crystal; symmetry; case; functional; remark; result
C; #227; complex formed by a substitutional Mg impurity and a substitutional Si impurity, lowest-energy configuration for each charge state; HSE06; -; "trap level E_t − E_v (+1/0) 0.13 eV; shift per unit pressure of the (+1/0) defect level measured from the valence band edge, E_T − E_V -4 meV/GPa; pressure coefficient of the depth of the (+1/0) charge transition level below the conduction band edge 9 meV/GPa"
bare (-111) surface of monoclinic HfO2; -; "C atom (bonded to 3 H and C; one of 6 alike) of intact adsorbed SiH2(NHtBu)2, adsorbed at a surface density of 0.76 × 10¹⁴ per cm²"; PBEsol ΔSCF on r2SCAN+rVV10 geometries; "its lab check passed, but had no case like this; at best metastable, as a reacted form is lower"; C 1s binding energy (referenced to the vacuum level of the adsorbate-free surface, calibrated to one measured line) 289.94 eV
H/Si(111); -; "reaction SiH3CH3(g) + H* → SiH2CH3* + H2(g) (exchange with a surface group; the two bonds swap partners) at a surface Si atom, 1.15 nm² surface cell"; transition-state theory on RPBE//r2SCAN+rVV10; not checked against measurements; "decadic logarithm of the rate per available site in 1/s, from the gas phase over the barrier, at 1 Torr and 400 °C -17.7; decadic logarithm of the rate per available site in 1/s, from the gas phase over the barrier, at 1 Torr and 600 °C -13.0; decadic logarithm of the rate per available site in 1/s, from the gas phase over the barrier, at 1 Torr and 800 °C -9.9; decadic logarithm of the rate per available site in 1/s, from the gas phase over the barrier, at 1 Torr and 1000 °C -7.8"
an O vacancy near the interface of Al2O3 on Ge(001); -; 6.0 Å into the amorphous Al2O3 from interface 1, the upper (001) face of Ge against Al2O3, at a site bonded to 3 Al; HSE06; one site in one model; "total spin magnetisation in charge state 0 0.00 μB; shortest Al-Al distance across the vacancy in charge state 0 2.69 angstrom"
Si dangling bond (backed by two Si and one O) near the interface of SiO2 on Si(001) under 1.5% biaxial compression; -; 0.7 Å into the Si from interface 2, total charge 0, reaction: Si• + H2 → Si-H + H; HSE06 + transition-state theory with a kT/h prefactor; "one path at one site in one model; the released atom ends up bonded, not free; this method missed its lab check"; "log10 of the zero-point-energy-corrected forward reaction frequency in Hz (s⁻¹) at 125 °C 9.1; log10 of the zero-point-energy-corrected forward reaction frequency in Hz (s⁻¹) at 400 °C 10.9; log10 of the reverse-reaction rate per second with zero-point vibrational energy correction, 125 °C 9.5; log10 of the reverse-reaction rate per second with zero-point vibrational energy correction, 400 °C 11.1"
amorphous InGaZnO4 slab bearing 6.9 OH per square nanometer of surface; -; band of the O-H stretch of weakly hydrogen-bonded OH bonded to two Zn (one mode per cell) at the reacting site after the step O-H* + O-MoO2Cl* → (O)2MoO2* + HCl (earlier: MoO2Cl2 binds at O-H and loses Cl as HCl), cell area 1.2 nm²; PBEsol; "not checked against measurements; one small patch, and a learned potential made the glass; the product may have lower forms"; infrared intensity per cell for polarization perpendicular to the surface 15 km/mol
siloxane-bridged α-quartz SiO2(0001) with 2.8 HCl/nm² adsorbed on the bare surface; -; removal of one surface atom as H2O(g), 1.44 nm² surface cell; HSE06//r2SCAN+rVV10; "not checked against measurements; a rebuilt layer, which a real surface needn't reach; an upper bound"; removal energy at the easiest site found, with any ligands taken from the surface 2.13 eV
β-Si3N4(0001) with NH2 and NH coverages of 6.0 and 6.0 nm⁻²; -; "band of the Ru-C stretch of CH bonded to two C and Ru (mixed with the skeletal bend at CH bonded to two C and Ru; one mode per cell) at the reacting site after the step Ru(chd)(CO)3 → Ru(chd)(CO)2* + CO (chd = 1,3-cyclohexadiene), cell area 1.5 nm²"; r2SCAN+rVV10; "not checked against measurements; the product may have lower forms"; infrared intensity per cell for polarization perpendicular to the surface 0.3 km/mol
isolated Ta adatom on Al(111) under 1.5% biaxial tensile strain; -; -; r2SCAN+rVV10; "this method missed its lab check on metal adatoms; the adatom is metastable, as it's lower once it enters or rearranges the surface"; adatom binding energy relative to the free atom (negative = bound) -4.313 eV
Si-H bond scission in SiH(NH2)2-H by HF2⁻ in aqueous solution, as a model of hydrogen-rich nitride or polysilazane; -; 3 extra explicit H2O, [etchant] = 1 M, associative pathway; LC-ωPBE-D3(BJ)/SMD//B3LYP-D4; this method missed its lab check; "Gibbs energy change ΔG for forming the prereaction complex from the separated reactants at 25 °C 25.7 kJ/mol; relative Gibbs energy of TS1 (Si-F formation, 25 °C, separated reactants taken as zero) 30.9 kJ/mol; Gibbs free energy of the first intermediate (adduct) relative to the separated reactants at 25 °C -22.7 kJ/mol; ΔG‡ of TS2 measured from the separated reactants at 25 °C (Si–O formation with 2 H transfers) 36.8 kJ/mol; G(INT2, adduct) − G(separated reactants) at 25 °C -44.2 kJ/mol; Gibbs free energy change from the isolated reactants to transition state 3 (silicon–hydrogen bond scission) at 25 °C 46.1 kJ/mol"
O2 Ru1; #136; Cl interstitial, lowest-energy site, Cl kicks out O and occupies its site, Cl coordinated by 3 Ru and 8 O, host O displaced off-lattice, Cl referenced to gas-phase Cl2; PBEsol on rescaled r2SCAN geometries; "not checked against measurements; run without spin, though r2SCAN would give the crystal moments"; "E_sol (no ZPE) 4.97 eV; solution energy including r2SCAN zero-point energy 5.02 eV"
otherwise clean Ge(001)-(2×1) surface; -; "reaction Ga(C2H5)2* → GaC2H5* + H* + C2H4(g) (β-hydride elimination; the group's β H atom goes to a surface Ge atom that is three or more bonds from its site) at the two atoms of one dimer (Ge-Ga(C2H5)2 and Ge-H), 2.56 nm² surface cell"; r2SCAN+rVV10; the surface rearranged as it relaxed; "d(H–Ge) at the TS (bond formed) 1.63 angstrom; TS bond length of the C–H bond that is cleaved 1.62 angstrom; TS bond length of the shorter of the two Ga–C bonds that are cleaved 2.30 angstrom; TS bond length of the longer of the two Ga–C bonds that are cleaved 3.30 angstrom; lower bound on the imaginary frequency of the transition state 560 cm⁻¹"
adsorbate-free rutile-type GeO2(110); -; ordered monolayer of the amine C8H19N (R-NH2 → RNH2*, R = octyl), molecular coverage 4.2 nm⁻², 3 per periodic cell; BEEF-vdW on rev-vdW-DF2 geometries; "this kind of calculation missed its lab check; sensitive to the slab's thickness; such changes were mostly too negative; not every molecule is bonded to the surface"; coating-induced vacuum level shift without band bending -2.81 eV
Si–C bond cleavage by aqueous OH⁻ in the low-k organosilicate cluster model Si(CH3)(OH)2-CH3; -; 3 extra explicit H2O, [etchant] = 1 M, associative pathway; ωB97M-V/SMD//B3LYP-D4; "this method missed its lab check; the change with temperature is unreliable; B3LYP-D4 and ωB97M-V disagree, so the saddle may be misplaced"; "activation free energy at 80 °C (largest rise from the reactants or any earlier minimum) 143.4 kJ/mol; log10 of the Eyring rate constant per bond (s⁻¹) at 80 °C and 1 M etchant -8.3"
Ta; #229; substitutional Y on the Ta site at the 1/2⟨111⟩ edge dislocation, b = 1/2⟨111⟩, line direction ⟨112⟩, slip plane (110), defect spacing of 8.0 Å along the line; r2SCAN on PBEsol geometries; this method missed its lab check; dislocation binding energy E_b (E_b > 0 means attraction) 1.24 eV
a free-standing (011) film of 6 cation layers cut from polar orthorhombic (Pca21) ZrO2; -; polar axis c, with 3 H2O taken up on each face and 1 × (H⁺ taken off on the positive face and H⁺ added on the negative face) per 38 Å² cell; r2SCAN on r2SCAN+rVV10 geometries; not checked against measurements; "surface energy γ (mean of both faces, relative to the crystal and free H2O at 0 K) -0.17 J/m²; energy with respect to the bulk monoclinic (P21/c) phase and isolated H2O at 0 K -15.5 meV per cation"